Simulation summary

According to TASK, an O vacancy with added 2 H near the interface of Al2O3 on Al0.25Ga0.75N(0001) (0.8 Å into the amorphous Al2O3 from interface 1, the Ga face, (0001), of Al0.25Ga0.75N against Al2O3) (remark: one site in one model; the same calculation in HSE06 missed its lab check) has a (+2/0) charge transition level above the VBM of Al0.25Ga0.75N of 2.00 eV.
According to HISS, a Ga-site vacancy close to the interface of SiO2 on the polar Al0.25Ga0.75N faces (depth 3.2 Å into Al0.25Ga0.75N from interface 1 (metal-face Al0.25Ga0.75N(0001)/SiO2 interface), bonded to 4 N) (remark: one site in one model; a broken-symmetry spin state; the same calculation in HSE06 missed its lab check) has a (+1/0) charge transition level above the VBM of Al0.25Ga0.75N of 1.45 eV.
At the DFT-HSE06 level, a 2Ga+1Al-backed N dangling-bond trap near Si3N4 on polar-face Al0.25Ga0.75N (interface 2 (Si3N4 on N-polar Al0.25Ga0.75N(000-1)), 1.0 Å into the Al0.25Ga0.75N) (remark: one site in one model; a metastable level; the defect moves or rebonds away from this site; a nearby site is lower; a lower state of another sort isn't counted; involves a charge at which the stack's own anions bond to each other; this method failed its lab check on Si and SiC) shows a (+1/0) charge transition level above the VBM of Al0.25Ga0.75N of 2.13 eV.